{"compound": "Lu6Ni2Sn", "space_group": "Immm", "system": "r2SCAN structure, axes a < b < c", "method": "r²SCAN + spin-orbit coupling", "vF (Fermi-surface average) [×10⁵ m/s]": 1.88}
{"compound": "La3Al11 intermetallic", "space_group": "No. 71", "system": "crystal structure from r²SCAN, cell edges a, b, c in order of increasing length", "method": "HSE06", "vF (Fermi-surface average) [×10⁵ m/s]": 7.40}
{"compound": "cobalt palladium phosphide (CoPdP)", "space_group": "No. 129", "system": "r²SCAN geometry", "method": "HSE06", "vF (Fermi-surface average) [×10⁵ m/s]": 5.69}
{"compound": "strontium rhodium arsenide (SrRh2As2)", "space_group": "No. 139", "system": "r²SCAN geometry", "method": "HSE06", "vF (Fermi-surface average) [×10⁵ m/s]": 7.07}
{"compound": "Ni2HfGa intermetallic", "space_group": "No. 225", "system": "r²SCAN geometry", "method": "r²SCAN + spin-orbit coupling", "vF (Fermi-surface average) [×10⁵ m/s]": 3.93}
{"compound": "LaAuBi2", "space_group": "P4/nmm", "system": "r2SCAN structure", "method": "r2SCAN", "remark": "without dispersion, so weakly bound layers or chains may lie too far apart", "vF (Fermi-surface average) [×10⁵ m/s]": 8.68}
{"compound": "Lu2Ni2In intermetallic", "space_group": "No. 65", "system": "after r2SCAN structural relaxation, unit cell with c < a < b", "method": "r2SCAN", "vF (Fermi-surface average) [×10⁵ m/s]": 6.11}
{"compound": "half-Heusler MgCuSn", "system": "r²SCAN geometry", "method": "r²SCAN + spin-orbit coupling", "vF (Fermi-surface average) [×10⁵ m/s]": 10.8}
{"compound": "osmium digermanide", "space_group": "No. 12", "system": "r2SCAN-optimized geometry with lattice parameters b < c < a", "method": "PBEsol", "remark": "it has a gap, or nearly one, in some functional, so may be no metal", "vF (Fermi-surface average) [×10⁵ m/s]": 2.65}
{"compound": "La2Zn5Pb intermetallic", "space_group": "No. 63", "system": "r²SCAN geometry, a < c < b setting", "method": "LAK", "vF (Fermi-surface average) [×10⁵ m/s]": 4.33}
{"compound": "LuCu2 intermetallic", "space_group": "No. 74", "system": "crystal structure from r²SCAN, cell edges a, b, c in order of increasing length", "method": "LAK", "vF (Fermi-surface average) [×10⁵ m/s]": 6.01}
{"compound": "silver copper oxide (AgCuO2)", "space_group": "No. 12", "system": "r2SCAN-optimized geometry with lattice parameters b < c < a", "method": "r2SCAN", "remark": "its Fermi surface is small, so slight doping could change this greatly; it has a gap, or nearly one, in some functional, so may be no metal; the lattice has imaginary phonons at 295 K in one or more functionals", "vF (Fermi-surface average) [×10⁵ m/s]": 1.49}
{"compound": "Al3Ir intermetallic", "space_group": "No. 194", "system": "r²SCAN geometry", "method": "r2SCAN", "vF (Fermi-surface average) [×10⁵ m/s]": 6.61}
{"compound": "Lu3Os intermetallic", "space_group": "No. 62", "system": "after r2SCAN structural relaxation, unit cell with c < a < b", "method": "HSE06", "vF (Fermi-surface average) [×10⁵ m/s]": 3.36}
{"compound": "calcium nickel silicide (CaNi2Si)", "space_group": "No. 194", "system": "r²SCAN geometry", "method": "LAK", "vF (Fermi-surface average) [×10⁵ m/s]": 6.16}
{"compound": "Ti5Ge3", "space_group": "P63/mcm", "system": "r2SCAN structure", "method": "LAK", "vF (Fermi-surface average) [×10⁵ m/s]": 2.80}